Computed values

compound	symmetry	system	method	remark	result
amorphous Ga2O3 (a-Ga2O3)	-	O atom (bonded to 3 Ga at 1.85 to 2.17 Å), non-defective cell, melt-quench realization 4	DFT-r2SCAN	such values missed their lab check; a learned potential made the glass	¹⁷O QCC (C_Q) 5.67 MHz; asymmetry η_Q of the quadrupole coupling tensor 0.67
silicon atom replacing sulfur in a free-standing 1T-HfS2 monolayer	-	-	r²SCAN+rVV10+SOC	such values missed their lab check	E(0/-) - E_VBM 1.23 eV; E_CBM - E(0/-) 0.33 eV; ε(0/-1) − E_vac -5.41 eV; E(-/2-) - E_VBM 1.67 eV; E_CBM - E(-/2-) -0.11 eV; ε(-1/-2) − E_vac -4.97 eV
BuSH adsorbed on hydroxylated monoclinic ZrO2(-111), with 4.5 bridging OH per nm²	-	coverage 0.75 per nm², intact	r²SCAN+rVV10	at best metastable, as a reacted form is lower in r2SCAN+rVV10; a bond of the surface opens	q_ads (Bader, net) 0.03 e; VL shift upon adsorption -0.15 eV
an O dangling bond (backed by one Si) near the interface of SiO2 on Si(111)	-	4.2 Å into the amorphous SiO2 from interface 1	DFT-HSE06	one site in one model; one charge is only metastable; the defect moves or rebonds away from this site; this method missed its lab check; includes rebonding	offset ΔQ of the potential energy minima in the configuration coordinate diagram, +1/-1 8.5 amu^½ Å
alpha-aluminum(III) oxide	-	C(O)-N(O), charge -1, atom: Al with 4 O at 1.82 to 2.29 Å, 1 N at 1.83 Å and 1 C at 1.94 Å, 1.8 Å from the defect	DFT-r2SCAN	-	Al Bader charge q (ground state) 2.47 e; change in Al Bader charge relative to the perfect crystal -0.04 e
substitutional Cl at the O site in a-InGaZnO with In:Ga:Zn = 1:1:4	-	-	DFT-HSE06	a learned potential made the glass; not checked against measurements; the sites that gave a value needn't be typical	width (standard deviation) of the distribution over sites of V_O filling energies (from half a molecule of Cl2, charge going from 0 to +1, E_F = E_CBM) 0.12 eV; width (standard deviation) of the distribution over sites of V_O filling energies (from half a molecule of Cl2, charge going from +2 to +1, E_F = E_CBM) 0.27 eV
hydroxylated monoclinic HfO2(-111), with 2.3 terminal OH and 2.3 bridging OH per nm²	-	reaction O-H* + HfBr4 → O-HfBr3* + HBr (first ligand exchange), 1.31 nm² cell	r²SCAN+rVV10	other bonds change too	Hf-O bond length of the newly formed bond in the product 1.99 Å
O vacancy with added N near the amorphous Al2O3/amorphous InGaZn4O7 interface	-	z = 5.2 Å into amorphous Al2O3, with z = 0 at interface 1	DFT-HSE06	one site in one model; a nearby site is lower; a lower state of another sort isn't counted; includes a wider rearrangement of the stack; a lower structure may be missing; not checked against measurements	E_reaction (passivation, N2 reservoir) at E_F = E_midgap of amorphous InGaZn4O7, negative for exothermic 2.96 eV; energy change on passivation from NH3, evolving 3/2 H2, with the Fermi level at midgap of amorphous InGaZn4O7 (exothermic < 0) 4.07 eV
adsorbed Ta(HF)NF2 species on the N-terminated (10-11) facet of ε-phase TaN	-	-	rev-vdW-DF2	some starts fell apart, so it may be short-lived	d(Ta_ads–N_surf), shortest 2.02 Å; shortest adsorbate-surface Ta-Ta bond length 2.74 Å; d(F_ads–Ta_surf), shortest 2.11 Å; d(N_ads–Ta_surf), shortest 2.06 Å; maximum Ta-F bond length within the adsorbate 2.42 Å; r(F–H) within the adsorbate 0.96 Å
bare C54-phase TiSi2(001)	-	HfCl4 adsorbed on a full inhibitor layer of acetic acid (bound by AcOH → C2H3O2* + H*; 3.2 per nm²), 1.57 nm² surface unit cell	transition-state theory on r²SCAN+rVV10	not checked against measurements; the slab has a lower form; with estimated vibrations	Arrhenius desorption activation energy of the intact molecule at 250 °C 1.57 eV; log₁₀ of the Arrhenius prefactor for desorption of the intact molecule, in s⁻¹, at 250 °C 17.6; 150 °C rate constant for desorption as the intact molecule, as log10(k/s⁻¹) -1.1; 250 °C rate constant for desorption as the intact molecule, as log10(k/s⁻¹) 2.5; 350 °C rate constant for desorption as the intact molecule, as log10(k/s⁻¹) 4.9
a-In-Zn-O (cation ratio In:Zn = 1:1)	-	O atom (neighbours Zn at 1.93 Å (which has 4 O), In at 2.04 Å (5 O), In at 2.13 Å (6 O)), non-defective cell, melt-quench realization 1, spectrum broadened by 1 eV, photon energies calibrated using the experimental ZnO peak	LAK with a full core hole on r²SCAN geometries	not checked against measurements; a learned potential made the glass	absolute height of the 1st of 4 peaks in the oxygen K-edge absorption spectrum 0.93 Mb; O K-edge XAS intensity at the top of peak 2 of 4 (as a cross section) 0.69 Mb; O K-edge NEXAFS cross section at the 3rd of 4 maxima 0.67 Mb; maximum cross-section of the 4th of 4 peaks in the O K-edge absorption spectrum 0.68 Mb
InGaZnO4 (indium gallium zinc oxide)	No. 10	V(O), Ga and Zn ordered in rows, charge 0, on the O site with 2 Ga at 1.88 to 2.15 Å and 2 Zn at 1.97 Å, atom: O with 2 Ga at 1.86 to 1.92 Å and 2 Zn at 2.01 to 2.28 Å, 2.6 Å from the defect	PBEsol ΔSCF on r²SCAN geometries	such values missed their lab check	O 1s binding energy shift with respect to the corresponding site in the pristine bulk 0.26 eV; O 1s binding energy minus its site-averaged value in the defect-free lattice 0.52 eV
amorphous In-Ga-Zn-O (In:Ga:Zn = 3:1:1)	-	O atom (neighbours Ga at 1.87 Å (which has 4 O), In at 2.20 Å (5 O), In at 2.26 Å (3 O), In at 2.43 Å (6 O); 3.08 Å from the defect) at an O vacancy (charge 0; the missing O was bonded to 2 In and 1 Zn; nearest metals In at 1.3 Å, In at 2.2 Å, Zn at 2.8 Å, Ga at 3.2 Å and In at 3.5 Å), 1 eV broadening, energies calibrated against the measured ZnO peak	r²SCAN with half a core hole	not checked against measurements; a learned potential made the glass; includes a lasting rearrangement of the glass	absolute height of the 1st of 3 peaks in the oxygen K-edge absorption spectrum 1.11 Mb; O K-edge XAS intensity at the top of peak 2 of 3 (as a cross section) 1.15 Mb; O K-edge NEXAFS cross section at the 3rd of 3 maxima 0.57 Mb
gas-phase DI channel e⁻ + TiFCl3 → 2e⁻ + TiFCl2⁺ + Cl	-	-	ωB97M-V//ωB97X-D3(BJ)	not checked against measurements	thermochemical reaction threshold ΔE(0 K) 12.97 eV
amorphous In-Ga-Zn-O (In:Ga:Zn = 5:1:6)	-	O atom (of those within 4 Å) whose 1s level changes most at an O vacancy (charge +2)	r²SCAN ΔSCF	not checked against measurements; a learned potential made the glass; without the cell's charged background, about 0.2 eV higher per unit of positive charge; some sites aren't minima in HSE06; some sites include a lasting rearrangement of the glass	average O 1s binding energy shift of 16 sites with respect to the O average in the defect-free film 0.25 eV; ΔBE(O 1s) relative to the O mean in the defect-free film (min of 16 sites) -0.91 eV; O 1s chemical shift with respect to the average O 1s binding energy in the defect-free film, highest of 16 sites 1.28 eV
wurtzite GaN with Gd on 33.3% of the cation sites	-	(0001) film at -2% biaxial strain, one quasi-random Ga32Gd16N48 cell	r²SCAN+rVV10	-	average Z*_Born(Ga) for directions perpendicular to c 2.70 e; average Born effective charge of Ga along the c axis 2.81 e; average Z*_Born(Gd) for directions perpendicular to c 3.26 e; average Born effective charge of Gd along the c axis 3.40 e; average Z*_Born(N) for directions perpendicular to c -2.89 e; average Born effective charge of N along the c axis -3.01 e
Al(CH3)F* → AlF* + CH3* on the Al-terminated γ-TiAl (110) surface	-	-	harmonic transition-state theory on optB88-vdW//rev-vdW-DF2	the same calculation in rev-vdW-DF2 missed its lab check on barriers; only an estimate, as no saddle converged	base-10 logarithm of the forward reaction rate constant in s⁻¹ at 200 °C 6.9; base-10 logarithm of the forward reaction rate constant in s⁻¹ at 300 °C 7.8; base-10 logarithm of the forward reaction rate constant in s⁻¹ at 400 °C 8.5; log10 of the reverse rate coefficient in s⁻¹ per surface site at 300 °C, for unit coverages of the reacting species 12.0
amorphous In-Ga-Zn-O (In:Ga:Zn = 1:2:1)	-	In atom (neighbours O at 2.03, 2.12, 2.19 and 2.20 Å; nearest metal Ga at 3.16 Å; 3.3 Å from the defect) with the most spin in its sphere at an O vacancy holding one H (charge 0; as H on metal; the missing O was bonded to 1 In and 2 Ga; nearest metals Ga at 1.9 Å, In at 2.1 Å, Ga at 2.6 Å, Zn at 2.7 Å and In at 3.3 Å)	DFT-r2SCAN	a learned potential made the glass; this form is never the stable one in HSE06	spin-up minus spin-down s-electron count in the atomic PAW sphere 0.075 electrons; on-site p spin magnetisation within the PAW radius 0.083 electrons; local d spin magnetization in the PAW sphere 0.009 electrons
GaAs (gallium monoarsenide)	No. 216	vacant Ga site at the Ga-core 90° Shockley partial dislocation, Burgers vector 1/6⟨112⟩, line along ⟨110⟩, glide plane (111), core structure: glide set, with the double-period reconstruction, one defect per 16.0 Å of line	DFT-r2SCAN	-	separation between the most favourable binding site and the centre of the dislocation core in charge state +1 0.9 Å; percentage excess in Voronoi volume, in the pristine core, at its preferred site in charge state +1 -0.3 %
NiCl2(10-14)	-	reaction Ni(acac)* + Cl* → Ni vacancy + NiCl(acac)(g) at a top Ni atom (originally bonded to 5 Cl), 1.44 nm² cell	HSE06-D3(BJ)//r²SCAN+rVV10	not checked against measurements	etch product desorption energy 2.74 eV
monoclinic HfO2(010) between Pt(111) electrodes	-	model's 11 Pt atoms bonded to nine Pt and one Hf in the electrode in a stack	PBEsol on r²SCAN geometries	atoms' shifts narrowly missed their lab check; one small model of the interface	average initial-state Pt 4f core-electron binding energy shift (ΔCEBE) from the mean line in the electrode interior -0.31 eV; min. initial-state Pt 4f BE shift vs. the mean BE inside the electrode -0.52 eV; maximum initial-state Pt 4f core-level shift relative to the mean line inside the electrode -0.19 eV
zinc-blende-type GaN alloyed with Er at a cation fraction of 4.17%	-	zero pressure, one Ga46Er2N48 SQS	DFT-PBEsol	not checked against measurements	cell length a 4.526 Å
reactant complex (RC) of MoF6(g) + Si(NH2)4(g) → Mo(NHSi(NH2)3)F5(g) + HF(g)	-	singlet; second reactant: a molecular model of an amino group; surface modeled: silicon nitride	ωB97M-V//ωB97X-D3(BJ)	not checked against measurements	H − H(separated reactants) at 298 K -60.7 kJ/mol
amorphous Ga-Zn oxide (Ga:Zn = 2:1)	-	Ga atom (bonded to 4 O at 1.84 to 1.88 Å), defect-free, quenched sample 1	HSE06 on r²SCAN geometries	such values missed their lab check; a learned potential made the glass	⁷¹Ga quadrupolar coupling constant C_Q -6.1 MHz